[LDA] (0 1 0) PdNiSi2 surface (space group #11), film thickness 8.4 Å (remark: doubtful): electronic density of states near the Fermi level (within about 0.2 eV) = 0.399 states/eV per atom
[PBE] Co2NiSi6 (space group #71): electronic density of states near the Fermi level (within about 0.2 eV) = 0.244 states/eV per atom
[PBE] (1 0 0) ferrous chloride surface (space group #136), film thickness 8.9 Å (remark: not the ground state; doubtful): electronic density of states near the Fermi level (within about 0.2 eV) = 0.917 states/eV per atom
[r2SCAN] CoAuIn2Al2 (space group R-3m), (11-20) surface, 6.3 Å film: electronic density of states near the Fermi level (within about 0.2 eV) = 0.545 states/eV per atom
[PBE] (1 0 0) NbW surface (space group #67), film thickness 9.7 Å: electronic density of states near the Fermi level (within about 0.2 eV) = 1.167 states/eV per atom
[PBE+D3(BJ)] aluminum antimonide (space group #166), freestanding sheet, layer count 3: electronic density of states near the Fermi level (within about 0.2 eV) = 0.433 states/eV per atom
[r2SCAN] Fe5Co4Ni (space group P4/mmm), (110) surface, 4.0 Å film: electronic density of states near the Fermi level (within about 0.2 eV) = 0.646 states/eV per atom, spin polarization near the Fermi level = -50.13 %, highest spin magnetic moment among all atomic sites = 3.114 μ_B
[LDA] gamma titanium aluminide: electronic density of states near the Fermi level (within about 0.2 eV) = 0.940 states/eV per atom, mean Fermi speed = 3.554 10⁵ m/s
[LDA] (1 1 0) beta-mercury surface (space group #139), film thickness 13.4 Å: electronic density of states near the Fermi level (within about 0.2 eV) = 0.230 states/eV per atom
[PBEsol] La2GaAl2As (space group Imm2), (010) surface, 4.3 Å film: electronic density of states near the Fermi level (within about 0.2 eV) = 0.786 states/eV per atom
[LDA] Sc3Al, thin (111)-oriented layer, thickness ~10 Å, Ni replacing the outermost Sc atoms: electronic density of states near the Fermi level (within about 0.2 eV) = 0.832 states/eV per atom
[PBEsol] (0 0 1) HfSn surface (space group #198), film thickness 5.6 Å: electronic density of states near the Fermi level (within about 0.2 eV) = 0.524 states/eV per atom
[PBE] (1 1 0) CrTiCN surface (space group #123), film thickness 4.2 Å (remark: doubtful): electronic density of states near the Fermi level (within about 0.2 eV) = 0.866 states/eV per atom
[rSCAN] gold (space group #225): electronic density of states near the Fermi level (within about 0.2 eV) = 0.265 states/eV per atom, mean Fermi speed = 14.43 10⁵ m/s
[vdW-DF-cx] (11-20) TiNb4AlC2 surface (space group #187), film thickness 4.6 Å: electronic density of states near the Fermi level (within about 0.2 eV) = 0.845 states/eV per atom
[PBEsol] (1 0 0) RuIr surface (space group #12), film thickness 17.5 Å: electronic density of states near the Fermi level (within about 0.2 eV) = 1.054 states/eV per atom